| formula | space group | system | theory | theoretical electronic band gap [eV] |
|---|---|---|---|---|
| GaB₂NSb₂ | P3m1, no. 156 | - | rMS-RPBEl | 0.00 |
| HgMg₄S₅ | I4̄, no. 82 | +4.5% uniaxial strain along [110] | r2SCAN meta-GGA | 2.76 |